DFT results

α-cristobalite SiO2(101) with 4.9 single silanols per nm², band of the torsion of OH bonded to Si (one mode per cell) at the reacting site after the step O-H* + SiMe2(NMe2)2 → O-SiMe2(NMe2)* + HNMe2, 1.6 nm² cell by rev-vdW-DF2 (remark: not checked against measurements; the product may have lower forms) => integrated IR absorption intensity per cell, polarised along the surface normal 4.4 km/mol
otherwise H-covered Si(001)-2×1, band of the C-Si stretch of SiH2 bonded to C and Cl (mixed with the skeletal bend at C bonded to four Si; one mode per cell) at the reacting site after the step SiH2Cl2(g) → SiH2Cl* + Cl* (at the two atoms of one dimer (bare Si and bare C)), 2.4 nm² cell by GGA-PBEsol (remark: not checked against measurements; the product may have lower forms; rough, from few k-points) => infrared intensity per cell, sum of the two in-plane polarizations 570 km/mol
hydroxylated (-111) surface of monoclinic HfO2 with 2.3 terminal OH/nm² and 2.3 bridging OH/nm², band of the rock of CH2 bonded to C and S (mixed with the rock of CH3 bonded to C; one mode per cell) at the reacting site after the step OH* + EtSH → SEt* + H2O, 1.3 nm² supercell by rev-vdW-DF2 (remark: not checked against measurements; the product may have lower forms) => integrated IR absorption intensity per cell, polarised along the surface normal 2.5 km/mol
(3 OH + H2O)/AlN(0001) with one adsorbate atop every surface Al, band of the torsion of OH2 bonded to Al (mixed with the Al-O stretch of OH bonded to Al; bend of OH bonded to Al; one mode per cell), 1.0 nm² supercell by rev-vdW-DF2 (remark: not checked against measurements; the slab has an unscreened polarization field) => integrated IR absorption intensity per cell, polarised along the surface normal 30 km/mol
β-Si3N4(0001) surface terminated with 6.0 NH2 and 6.0 NH per nm², band of the antisymmetric Si-N stretch of NH bonded to two Si (mixed with the bend of NH bonded to two Si; motion of the slab's own bonds; 9 modes per cell), 1.5 nm² supercell by rev-vdW-DF2 (remark: not checked against measurements) => integrated IR absorption intensity per cell, polarised along the surface normal 31 km/mol
hydroxylated α-Al2O3(0001) (15.3 bridging OH/nm²), band of the Hf-O stretch of O bonded to two Al and Hf (mixed with the skeletal bend at Al bonded to six O; Al-O stretch of O bonded to two Al and Hf; one mode per cell) at the reacting site after the step O-H* + HfI4 → O-HfI3* + HI, 1.4 nm² supercell by GGA-PBEsol (remark: not checked against measurements; the product may have lower forms; rough, from few k-points) => infrared intensity per cell, sum of the two in-plane polarizations 230 km/mol
H-saturated Ge(100)-2×1 (two H per dimer, one on each Ge), band of the antisymmetric N-C stretch of CH3 bonded to N (mixed with the skeletal bend at Ge bonded to three Ge and N; rock of CH3 bonded to N; one mode per cell) at the reacting site after the step Ge-H* + SiMe3(NMe2) → Ge-NMe2* + SiHMe3, 1.3 nm² supercell by r2SCAN+rVV10 (remark: not checked against measurements; this method's intensities are noisy on Si and Ge, and weak ones by twofold or more; the product may have lower forms) => integrated IR absorption intensity per cell, polarised along the surface normal 3.0 km/mol
bare Ru(0001) surface, band of the Al-Cl stretch of Cl bonded to Al (one mode per cell) at the reacting site after the step AlCl3 → AlCl2* + Cl*, 1.0 nm² supercell by GGA-PBEsol (remark: not checked against measurements; the product may have lower forms) => integrated IR absorption intensity per cell, polarised along the surface normal 57 km/mol
hydroxylated w-ZnO(10-10) with terminal OH, bridging OH and H2O coverages of 3.0, 3.0 and 3.0 nm⁻² respectively, band of the bend of OH bonded to three Zn (mixed with the wag of OH2 bonded to Zn; the lower in wavenumber of 2 such; 4 modes per cell), 1.3 nm² supercell by r2SCAN+rVV10 (remark: not checked against measurements) => integrated IR absorption intensity per cell, polarised along the surface normal 17 km/mol